When the reaction AlMe2(OiPr) → AlMe(OiPr)* + Me* (dissociative adsorption) on bare Cu(111) (0.88 nm² cell) is calculated with r2SCAN+rVV10, the transition-state interatomic distance of the Al–C bond broken in the reaction is 3.08 Å and the lower bound on the imaginary frequency of the transition state is 36 cm⁻¹.